Q: What does LAK on r2SCAN geometries give for an O atom (bonded to 3 Ga; 2.66 Å from the defect) at an O vacancy holding two H (charge 0; as two H on metals; the missing O was bonded to 2 Ga and 2 Zn; nearest metals Zn at 1.8 Å, Ga at 2.0 Å, Ga at 2.1 Å, Zn at 2.3 Å and Ga at 3.3 Å) in amorphous gallium-zinc oxide (5:1 Ga:Zn) (remark: such values missed their lab check; a learned potential made the glass)?
A: The NQCC C_Q for ¹⁷O is 5.15 MHz.

Task: estimate the r2SCAN+rVV10 result for ZrO2:(La,Nb) in the polar Pca2₁ phase, on 3.12% and 3.12% of cation sites respectively (fully relaxed Zr30LaNbO64 supercell, one special quasi-random structure).
Answer: average clamped static dielectric constant 26.3, low-frequency dielectric constant along [100], the long axis, at constant strain 22.2, εb at fixed strain (static) 28.3 and ε33^S (static, polar axis c) 28.3

Q: What does RPBE//rev-vdW-DF2 give for the reaction Sc(cyclo[C(CH2)CHCHCHCH])(MeCp)2* → Sc(MeCp)2* + cyclo[C(CH2)CHCHCHCH]* on Al/Sc-terminated Al3Sc(111) (remark: a bond is so stretched that an adsorbate may be little more than its pieces; the path may rise further; the path may not begin at the reactant's pose; only an estimate, as no saddle converged; the top lies below the separated reactants or products)?
A: The activation energy (Ea) relative to the adsorbed reactant state is -0.20 eV.

Q: What does optB88-vdW//rev-vdW-DF2 give for RhF on Si-terminated RhSi(011) (MnP prototype, axes b < a < c) (remark: the same calculation in rev-vdW-DF2 missed its lab check; a bond is so stretched that an adsorbate may be little more than its pieces)?
A: The E_form (ref. Rh(s), HF(g), H2(g)) is -0.21 eV.

Q: What does PBE0-D3(BJ) give for gaseous HfCl2?
A: The E(triplet) − E(singlet) is 24.9 kJ/mol.

Task: estimate the r2SCAN meta-GGA result for an In atom (bonded to 5 O; 2.63 Å from the defect) at interstitial H (charge -1; as H on metal; nearest metals Zn at 1.6 Å, Zn at 1.7 Å, In at 2.6 Å, Ga at 2.9 Å and Zn at 3.2 Å) in amorphous In-Ga-Zn oxide (In:Ga:Zn = 2:1:1) (remark: such values missed their lab check, which had only other elements; a learned potential made the glass; usually not the lowest form at this charge; includes a lasting rearrangement of the glass).
Answer: ¹¹⁵In NMR quadrupolar coupling parameter C_Q 336 MHz and electric field gradient asymmetry parameter 0.46

Q: What does r2SCAN+rVV10//rev-vdW-DF2 give for the CH2C(CH)CH2* fragmentation step giving CH2CCH2* + CH* on an IrAl(110) slab with an Al/Ir mixed termination (remark: not checked against measurements)?
A: The ΔE_rxn (species adsorbed separately) is 0.26 eV.

Q: What does CCSD(T)//PBE0-D3(BJ) give for the gas-phase reaction HfF4(C2H4) → HfF4 + C2H4 (remark: not checked against measurements)?
A: The bond-breaking enthalpy at 298 K is 29.8 kJ/mol.

Task: estimate the ωB97M-V//r2SCAN+rVV10 result for the reaction RuCp2 → Ru(C5H5)* + C5H5* (RuCp2 = bis(cyclopentadienyl)ruthenium) on amorphous HfO2 surface bearing 6.7 OH groups per nm² (in-plane cell area 1.19 nm²) (remark: r2SCAN+rVV10 missed its lab check on barriers; a higher saddle may lie on the way; a lower path may exist; crowded by its periodic images; one patch of a glass that a learned potential made; the saddle covers only part of the step; the saddle may be that of another motion).
Answer: activation energy from the adsorbed state 2.88 eV and apparent barrier (transition state vs. separated reactants) 1.73 eV

Q: What does r2SCAN meta-GGA give for (111) cleavage through a layer of interstitial H in aluminum (Al) (Fm-3m) (Γ_H = 14.52 nm⁻² (1 per primitive 2D cell), cell charge q = 0, cleaved between atomic planes spaced by 2.30 Å) (remark: the guests by themselves already part the crystal)?
A: The traction at a rigid opening displacement of 0.25 Å is 14.3 GPa, the traction at a rigid opening displacement of 0.4 Å is 15.9 GPa, the traction at a rigid opening displacement of 0.45 Å is 15.8 GPa, the traction at a rigid opening displacement of 0.65 Å is 14.0 GPa, the traction at a rigid opening displacement of 0.9 Å is 10.5 GPa and the traction at a rigid opening displacement of 1.4 Å is 4.91 GPa.

Q: What does r2SCAN + a Boltzmann size-effect model give for LaPd2Si2 (I4/mmm) (averaged over orientations, single crystal with fully diffuse surfaces) (remark: not checked against measurements; its bulk resistivity comes from a calculation that missed its lab check)?
A: The 295 K resistivity of a square nanowire, 5 nm × 5 nm cross-section is 47.3 micro-ohm cm, the 295 K resistivity of a square nanowire, 10 nm × 10 nm cross-section is 33.6 micro-ohm cm, the 295 K resistivity of a square nanowire, 20 nm × 20 nm cross-section is 26.7 micro-ohm cm and the 295 K resistivity of a square nanowire, 50 nm × 50 nm cross-section is 22.6 micro-ohm cm.

Task: estimate the B2GP-PLYP-D3(BJ)//ωB97X-D3(BJ) result for the gas-phase ion-pair formation e⁻ + InMe3(SMe2) → InMe3⁻ + Me2S⁺ + e⁻ (remark: not checked against measurements).
Answer: thermodynamic threshold (T = 0 K) 8.93 eV

Task: estimate the rev-vdW-DF2//r2SCAN+rVV10 result for the etch step (*O)2SiF2 + HF(g) + H2O(g) → (*O)SiF3 + *OH + H2O(g) (HF breaking the Si-O back bond, with H2O as the proton's relay; once the site has reacted with 1 HF) on hydroxylated α-cristobalite SiO2(101) surface with a single-silanol density of 4.9 OH/nm² (1.63 nm² slab cell) (remark: r2SCAN+rVV10 missed its lab check on barriers; the saddle may be that of another motion).
Answer: activation barrier relative to the adsorbed state 0.90 eV, energy of the transition state relative to the isolated reactants -0.33 eV, reverse activation barrier relative to the adsorbed products 0.57 eV and effective barrier including desorption, defined as the largest rise from any state to a later state 0.93 eV

Task: estimate the r2SCAN+rVV10 result for SiH3(NiPr2) adsorbate on the clean (0001) surface of cobalt (molecular adsorbate, areal density 1.19 nm⁻²) (remark: this method missed its lab check; at best metastable, as a reacted form is lower in r2SCAN+rVV10).
Answer: adsorption energy, negative when adsorption is favourable -0.88 eV

Q: What does HSE06 on r2SCAN geometries give for an O atom (bonded to 3 In and 1 Zn; 2.65 Å from the defect) at interstitial H (charge +1; as a hydroxyl; nearest metals Zn at 2.2 Å, In at 2.5 Å, In at 2.6 Å, Ga at 2.6 Å and In at 2.7 Å) in a-InGaZnO4 (remark: such values missed their lab check; a learned potential made the glass)?
A: The NQCC C_Q for ¹⁷O is -1.88 MHz.

Q: What does rev-vdW-DF2 give for *CH3CCH2 → *CH2CCH2 + *H on RuAl(100) (Al-terminated) (remark: this method missed its lab check)?
A: The activation energy (Ea) relative to the adsorbed reactant state is 1.25 eV.

Task: estimate the HSE06 hybrid DFT result for a V_O defect in the TiN(001)–a-Al2O3–TiN(001) sandwich (d = 2.0 Å from the electrode's outermost plane, interface 2, 2 Al + 1 Ti coordination, 8.6×10¹³ cm^-2) (remark: one site in one model; only its sign was checked against measurements).
Answer: change in electron barrier height, ΔΦB,n (positive = higher EWF) 0.00 eV

Task: estimate the r2SCAN+rVV10 result for a freestanding Hf0.5Zr0.5O2 membrane with (100) faces and 6 cation layers, derived from the monoclinic P21/c polymorph (Hf planes alternating with Zr planes, each surface with 2 excess O bound as peroxo species per 27 Å² cell) (remark: the same calculation in HSE06 missed its lab check; the k-mesh can miss a band edge).
Answer: ionisation energy from the bulk band edge (mean of both faces) 9.21 eV

Q: What does ωB97M-V without VV10//ωB97X-D3(BJ) give for gaseous WEtCl5 (name: pentachloro(ethyl)tungsten) (remark: not checked against measurements)?
A: The mean static electronic polarizability ⟨α⟩ is 22.6 Å3.

Q: What does ωB97M-V//ωB97X-D3(BJ) give for gaseous CHBr (name: bromomethylene)?
A: The C-centred 2p character of the orbital holding the additional electron in the structurally relaxed anion is 86 %, the Br-centred 4p character of the orbital holding the additional electron in the structurally relaxed anion is 12 % and the RMS orbital radius of the additional electron in the relaxed negative ion is 1.5 angstrom.

Q: What does HSE06 on r2SCAN geometries give for an In atom (bonded to 5 O at 2.06 to 2.35 Å) in amorphous In-Ga-Zn oxide (In:Ga:Zn = 3:1:1) (defect-free, quenched sample 4) (remark: such values missed their lab check, which had only other elements; a learned potential made the glass)?
A: The ¹¹⁵In NMR quadrupolar coupling parameter C_Q is -306 MHz.

Q: What does r2SCAN on HSE06 geometries give for a N vacancy defect in beta-silicon nitride (P63/m) (charge +2, spin 1/2, on the N site with 3 Si at a mean 1.73 Å, about Cs symmetry, nucleus: N with 3 Si at 1.68 to 1.76 Å, 1.68 Å from the atom with the most spin, mean of 2 alike) (remark: this charge is never the stable one; in a test radical the isotropic part was over 25% off the all-electron value)?
A: The isotropic ¹⁴N hfcc is 14.0 MHz and the axial part b of the ¹⁴N hyperfine interaction (A∥ = a_iso + 2b) is 2.31 MHz.

Q: What does HSE06 on r2SCAN geometries give for a Ga atom (bonded to 4 O; 3.22 Å from the defect) at interstitial H (charge -1; as a hydroxyl; nearest metals Zn at 2.3 Å, Ga at 2.3 Å, Ga at 2.5 Å, Ga at 3.2 Å and Zn at 3.3 Å) in amorphous Ga-Zn oxide (Ga:Zn = 1:1) (remark: such values missed their lab check; a learned potential made the glass; it may ionize in a larger cell; metals trap two of the electrons, and in HSE06 such forms are almost never as stable as charge +1; includes a lasting rearrangement of the glass)?
A: The ⁷¹Ga QCC (C_Q) is 10.1 MHz.

Task: estimate the RPBE//rev-vdW-DF2 result for the splitting of adsorbed SiH3I into adsorbed SiH2I and one hydrogen adatom on the silicon-terminated (210) face of TiSi (axis lengths b < c < a) (remark: not checked against measurements).
Answer: ΔE_rxn (species adsorbed separately) 0.06 eV